Computed values

Crystal	Symmetry	Method	Calculated E_gap [eV]
Cs2AgCuTeS	P2/m, monoclinic	HSE06+D3	1.71
Zr6GeSi	P-4	r²SCAN	0.00
Sc2Hf3Ge4	Pnma, orthorhombic	r²SCAN	0.00
cristobalite-type BAsO4	-	DD-r2SCANH with spin-orbit coupling	9.07